DFT results

| formula | case | theory | effective coordination number of zirconium | d$_{mean}$(Zr), bond length [Å] | effective coordination number of oxygen | d$_{mean}$(O), bond length [Å] |
|---|---|---|---|---|---|---|
| ZrO$_2$ (Pca2₁) | (111) layer biaxially strained by +1% | r2SCAN+rVV10 | 6.7 | 2.152 | 3.4 | 2.151 |